Computed values

When a shorted capacitor of polar (Pca21) Hf0.5Zr0.5O2 (111) between Si-ended CoSi2(111) electrodes (6 cation planes thick, ordered alloy, fluorite-type CoSi2 strained to fit the film, abrupt single-domain model, polarization counted from cubic fluorite) is calculated with RPBE on r2SCAN+rVV10 geometries (remark: the same calculation in HSE06 missed its lab check), the electron barrier height for polarization directed away from the interface is 1.31 eV, the electron Schottky barrier height with polarization pointing toward the interface is 1.34 eV, the depth of the valence-band maximum below the electrode Fermi level (P away from the interface) is 2.86 eV and the Φ_p (P pointing toward the interface) is 2.83 eV. We ran LDA on r2SCAN+rVV10 geometries on FE BaTiO3 (tetragonal, P4mm, (001) orientation) between the Ir-terminated faces of two IrAl(001) electrodes shorted together (16 cation planes thick, ending in TiO2 below and BaO above, CsCl-type IrAl strained to fit the film, abrupt single-domain model, polarized toward the top interface) (remark: the same calculation in HSE06 missed its lab check; the electrode is strained by up to 6.2%; a band edge may be pinned at the Fermi level) and found that its electron barrier height for polarization directed away from the interface is 0.21 eV, its electron Schottky barrier height with polarization pointing toward the interface is 0.53 eV, its depth of the valence-band maximum below the electrode Fermi level (P away from the interface) is 1.57 eV and its Φ_p (P pointing toward the interface) is 1.25 eV. We ran self-consistent HSE06 on r2SCAN+rVV10 geometries on a shorted capacitor of polar (Pca21) HfO2 (001) between Ni-ended NiSi2(001) electrodes (8 cation planes thick, fluorite-type NiSi2 strained to fit the film, abrupt single-domain model, polarization counted from cubic fluorite) (remark: the same calculation in HSE06 missed its lab check; the electrode is strained by up to 6.7%; a hybrid is unreliable in the metal) and found that its electron barrier height for polarization directed away from the interface is 3.59 eV, its electron Schottky barrier height with polarization pointing toward the interface is 3.47 eV, its depth of the valence-band maximum below the electrode Fermi level (P away from the interface) is 2.56 eV and its Φ_p (P pointing toward the interface) is 2.68 eV. We ran HSE06 band edges on the r2SCAN+rVV10 line-up on (0001)-oriented wurtzite ZnO between shorted (111)-oriented iridium electrodes (single-domain film of 8 cation layers, abrupt interfaces, fcc-Ir coherently strained to the film) (remark: this method missed its lab check; carriers spilled into the film in r2SCAN+rVV10, so barriers and fields reflect a pinned band edge, not the interface) and found that its electron barrier height for polarization directed away from the interface is -0.02 eV, its electron Schottky barrier height with polarization pointing toward the interface is 0.91 eV, its depth of the valence-band maximum below the electrode Fermi level (P away from the interface) is 2.57 eV and its Φ_p (P pointing toward the interface) is 1.63 eV. When a shorted capacitor of wurtzite AlN (0001) between Au(111) electrodes (8 cation planes thick, fcc Au strained to fit the film, abrupt single-domain model) is calculated with PBEsol in Quantum ESPRESSO on r2SCAN+rVV10 geometries (remark: the same calculation in HSE06 missed its lab check; the electrode is strained by up to 6.6%), the electron barrier height for polarization directed away from the interface is 3.52 eV, the electron Schottky barrier height with polarization pointing toward the interface is 2.49 eV, the depth of the valence-band maximum below the electrode Fermi level (P away from the interface) is 0.66 eV and the Φ_p (P pointing toward the interface) is 1.69 eV. We ran PBEsol on r2SCAN+rVV10 geometries on an orthorhombic (Pca2_1) Hf0.5Zr0.5O2(111) ferroelectric capacitor with Ru(0001) electrodes at zero bias (6 cation planes thick, ordered alloy, hcp Ru strained to fit the film, abrupt single-domain model, polarization counted from cubic fluorite, with Si in place of all the outermost cations at its top interface, polarized toward the top interface) (remark: the same calculation in HSE06 missed its lab check; the film became distorted at an interface) and found that its electron barrier height for polarization directed away from the interface is 1.59 eV, its electron Schottky barrier height with polarization pointing toward the interface is 2.01 eV, its depth of the valence-band maximum below the electrode Fermi level (P away from the interface) is 2.32 eV and its Φ_p (P pointing toward the interface) is 1.90 eV. When FE BaTiO3 (tetragonal, P4mm, (001) orientation) between the Ru-terminated faces of two RuAl(001) electrodes shorted together (16 cation planes thick, ending in TiO2 below and BaO above, CsCl-type RuAl strained to fit the film, abrupt single-domain model, polarized toward the top interface) is calculated with r2SCAN+rVV10 (remark: the same calculation in HSE06 missed its lab check; the electrode is strained by up to 5.9%; carriers spilled into the film in r2SCAN+rVV10, so barriers and fields reflect a pinned band edge, not the interface), the electron barrier height for polarization directed away from the interface is 0.59 eV, the electron Schottky barrier height with polarization pointing toward the interface is -0.15 eV, the depth of the valence-band maximum below the electrode Fermi level (P away from the interface) is 1.61 eV and the Φ_p (P pointing toward the interface) is 2.36 eV. We ran HSE06 band edges on the r2SCAN+rVV10 line-up on (0001)-oriented wurtzite Al0.67Sc0.33N between shorted (111)-oriented aluminum electrodes (8 cation planes thick, ordered alloy with zigzag chains of the rarer cation, fcc Al strained to fit the film, abrupt single-domain model, with 1/3 F added for each outermost cation at its top interface, polarized away from the top interface) (remark: this method missed its lab check; an electrode reconstructed) and found that its electron barrier height for polarization directed away from the interface is 2.04 eV, its electron Schottky barrier height with polarization pointing toward the interface is 1.36 eV, its depth of the valence-band maximum below the electrode Fermi level (P away from the interface) is 2.00 eV and its Φ_p (P pointing toward the interface) is 2.68 eV. When (0001)-oriented wurtzite Al0.75Sc0.25N between shorted (110)-oriented molybdenum electrodes (thickness 8 cation layers, zigzag-chain ordering of the minority cation, bcc-Mo strained to the film's in-plane lattice, single domain, abrupt interfaces) is calculated with HSE06 band edges on the r2SCAN+rVV10 line-up (remark: this method missed its lab check; the electrode is strained by up to 6.3%), the electron barrier height for polarization directed away from the interface is 1.78 eV, the electron Schottky barrier height with polarization pointing toward the interface is 2.58 eV, the depth of the valence-band maximum below the electrode Fermi level (P away from the interface) is 3.35 eV and the Φ_p (P pointing toward the interface) is 2.54 eV. When a short-circuited NbN(111)/Al0.67Sc0.33N(0001)/NbN(111) capacitor with a wurtzite film and N-terminated electrodes (8 cation planes in the film, cation-ordered with zigzag chains of the minority species, lattice mismatch taken up by straining the rock-salt NbN, sharp-interface monodomain model) is calculated with self-consistent HSE06 on r2SCAN+rVV10 geometries (remark: the same calculation in HSE06 missed its lab check; the electrode is strained by up to 5.0%; an electrode reconstructed; a hybrid is unreliable in the metal), the electron barrier height for polarization directed away from the interface is 2.03 eV, the electron Schottky barrier height with polarization pointing toward the interface is 1.97 eV, the depth of the valence-band maximum below the electrode Fermi level (P away from the interface) is 2.22 eV and the Φ_p (P pointing toward the interface) is 2.28 eV. When an orthorhombic (Pca2_1) ZrO2(001) ferroelectric capacitor with Ir(111) electrodes at zero bias (single-domain film of 8 cation layers, sharp interfaces, fcc Ir electrodes strained to the film lattice, P relative to cubic fluorite) is calculated with RPBE on r2SCAN+rVV10 geometries (remark: the same calculation in HSE06 missed its lab check; the electrode is strained by up to 6.2%), the electron barrier height for polarization directed away from the interface is 2.31 eV, the electron Schottky barrier height with polarization pointing toward the interface is 2.05 eV, the depth of the valence-band maximum below the electrode Fermi level (P away from the interface) is 1.65 eV and the Φ_p (P pointing toward the interface) is 1.91 eV. We ran LDA on r2SCAN+rVV10 geometries on (0001)-oriented wurtzite AlN between shorted (111)-oriented nickel electrodes (single-domain film of 8 cation layers, abrupt interfaces, fcc-Ni coherently strained to the film) (remark: the same calculation in HSE06 missed its lab check) and found that its electron barrier height for polarization directed away from the interface is 2.56 eV, its electron Schottky barrier height with polarization pointing toward the interface is 2.76 eV, its depth of the valence-band maximum below the electrode Fermi level (P away from the interface) is 1.77 eV and its Φ_p (P pointing toward the interface) is 1.57 eV.